Computed values

Sr2Mg2Ag [C2/c] | DFT-r2SCAN | volume 31.9 Å³/atom
CsNiScBr6 [P312] | r2SCAN+U+rVV10 | site moments (Ni) 1.65 μB | site moments (Br) 0.04 μB
RbKCdF4 [I4mm] | DFT-r2SCAN | volume 18.7 Å³/atom
SnTe3 [No. 63] | r2SCAN+rVV10 | interband ε2 (3 eV) 11 | interband ε2 (5 eV) 2.8
Mg4MnTe4Se [No. 82] | r2SCAN+rVV10 | bulk over shear modulus 3.07 | longitudinal sound speed 3.90 km/s | transverse sound speed 1.86 km/s | mean sound speed 2.09 km/s | Debye temperature 197 K | minimum lattice thermal conductivity 0.43 W/(m K)
Y2OTe2 [C2/m] | r2SCAN+rVV10 | electron density of states mass 0.67 m_e | effective density of conduction states at 300 K 1.4e+19 per cm³ | distance to the next conduction band 0.66 eV | hole mass 1.3 m_e | hole density of states mass 4.7 m_e | effective density of valence states at 300 K 2.5e+20 per cm³
Ca2PuTiN4 [P2/m] | DFT-r2SCAN | formation energy -1.47 eV/atom
La2InSbO7 [No. 74] | DFT-HSE06 | calculated least direct gap 3.83 eV | calculated band gap with spin-orbit coupling 3.83 eV | calculated least direct gap with spin-orbit coupling 3.83 eV
NiPd5Au6 [No. 71] | DFT-r2SCAN | states at Fermi level with spin-orbit coupling 0.50 per eV per atom
SrLa2SnN [No. 123] | r2SCAN+rVV10 | plasma frequency 3.24 eV | rms Fermi velocity 4.94 ×10⁵ m/s | resistivity times mean free path 23.4 ×10⁻¹⁶ Ω m² | lowest plasma frequency 3.01 eV | highest plasma frequency 3.35 eV | resistivity times mean free path along best axis 21.7 ×10⁻¹⁶ Ω m²
Ac2AgAu3 [No. 25] | DFT-r2SCAN | absorption of a small sphere in water (400 to 700 nm) 42 μm²/μm³ | absorption of a small sphere in water (700 to 1350 nm) 3.9 μm²/μm³
Li2CeAcTe4 [P2/m] | r2SCAN+rVV10 | calculated band gap 0.98 eV
Gd2HfS5 [No. 62] | DFT-r2SCAN | electron mass (along b) 0.60 m_e | electron mass (along c) 1.0 m_e | electron mass (along a) 1.3 m_e
Rb2AgCuBr5 [No. 36] | r2SCAN+U+rVV10 | largest spin moment within a sphere 0.33 μB | best other order less best altermagnet -1.2 meV per magnetic atom
HgSb2 [No. 164] | r2SCAN+rVV10 | nearest neighbours (Sb–Sb) 2.94 Å | nearest neighbours (Hg–Sb) 3.12 Å
K2TlCu2Cl6 [No. 2] | r2SCAN+rVV10 | formation energy -1.36 eV/atom
barium tetragermanate-type BaSi4O9 [No. 150] | r2SCAN+SOC | r2SCAN gap with the coupling 5.32 eV
CaGaSi [No. 187] | DFT-r2SCAN | shear modulus 45.9 GPa | Young's modulus 111 GPa | Poisson ratio 0.21 | density 3.57 g/cm³ | hydrostatic bulk modulus 59.2 GPa | universal anisotropy index 0.38
La6FeIn2 [No. 189] | DFT-r2SCAN | plasma frequency 1.58 eV | rms Fermi velocity 2.25 ×10⁵ m/s | resistivity times mean free path 48.2 ×10⁻¹⁶ Ω m² | lowest plasma frequency 1.15 eV | highest plasma frequency 2.20 eV | resistivity times mean free path along best axis 27.2 ×10⁻¹⁶ Ω m²
Ba3Pd9Sn2 [No. 71] | DFT-r2SCAN | states at the Fermi level 0.34 per eV per atom
RhIrZn4Si2 [No. 187] | DFT-r2SCAN (remark: metallic, and in good metals electrons carry most of the heat) | electronic thermal conductivity by Wiedemann Franz at 300 K 56 W/(m K) | bulk over shear modulus 2.30 | longitudinal sound speed 5.36 km/s | transverse sound speed 2.81 km/s | mean sound speed 3.14 km/s | Debye temperature 383 K | minimum lattice thermal conductivity 1.0 W/(m K)
PdPt5Zn6 [No. 10] | DFT-r2SCAN | states at Fermi level with spin-orbit coupling 0.19 per eV per atom
Ba4PtI3 [No. 13] | r2SCAN+rVV10 | states at the Fermi level 0.15 per eV per atom
K3Na(SO3)2 [No. 164] | DFT-r2SCAN | electron mass (in the ab plane) 2.0 m_e | electron mass (along c) 1.6 m_e